Simulation summary

BH3 adsorbed on α-cristobalite SiO2(101) with 4.9 single silanols per nm², coverage 0.61 per nm², intact by r²SCAN+rVV10 (remark: this method missed its lab check; counts from the monomer, though the vapour can be largely dimers) -> adsorption energy (negative if bound) -0.93 eV
atomic F adsorbed on aminated monoclinic HfO2(001), with 3.8 bridging NH2 and 3.8 bridging OH per nm², coverage 0.95 per nm² by ωB97M-V//r²SCAN+rVV10 (remark: not checked against measurements; the surface is metastable, as it has a lower form; a bond of the surface opens) -> adsorption energy (negative if bound) -3.01 eV, adsorption energy (against half a free F2 molecule) -2.19 eV
BH2F/Mo(111) adsorption system by RPBE//rev-vdW-DF2 (remark: the same calculation in rev-vdW-DF2 missed its lab check) -> adsorption energy (negative if bound) -1.31 eV, formation energy (against BH3(g), HF(g) and H2(g)) -2.62 eV
AlCl3 on the (001) face of fluorinated monoclinic ZrO2 with 7.5 bridging F/nm², coverage 0.93 per nm², intact by r²SCAN+rVV10 (remark: not checked against measurements; counts from the monomer, though the vapour can be largely dimers) -> adsorption energy (negative if bound) -2.31 eV
trifluoroacetylacetone (enol) adsorbed on Si(100)-(2×1), with one H on each dimer atom, coverage 0.85 per nm², intact by RPBE-D3//r²SCAN+rVV10 (remark: not checked against measurements; at best metastable, as a reacted form is lower in r2SCAN+rVV10) -> adsorption energy (negative if bound) -0.29 eV
HfF4 adsorption complex on OH-covered amorphous Al2O3, with 7.2 OH groups/nm², coverage 0.90 per nm², intact by r²SCAN+rVV10 (remark: not checked against measurements; one small patch, and a learned potential made the glass; the surface is metastable, as it has a lower form; a bond of the surface opens) -> adsorption energy (negative if bound) -2.96 eV
HI adsorbed on Ru(0001) already carrying 11.8 O adatoms per square nanometre, 1.02 nm² cell by optB88-vdW//rev-vdW-DF2 (remark: the same calculation in rev-vdW-DF2 missed its lab check on clean surfaces) -> adsorption energy (negative if bound) -0.58 eV